Formula	Space group	System	Functional	Largest long-lived d-shell local moment in the paramagnetic state [Bohr magnetons]	Maximum short-time (τ = 0) d-shell moment [Bohr magnetons]
CoMn<sub>3</sub>	No. 225	(110) surface plane, 7.9 Å thick layer	PBEsol+DMFT	3.818	3.914
GaFeMn<sub>6</sub>N<sub>2</sub>	No. 225	-	PBEsol+DMFT	2.996	3.305
InCrO3	R-3	neutral In-on-Cr antisite, 40-atom cell	PBEsol+DMFT	2.931	3.065
Rh<sub>2</sub>NiS<sub>4</sub>	No. 141	P<sub>S</sub>, 1/16 substitution	PBEsol+DMFT	0.213	1.239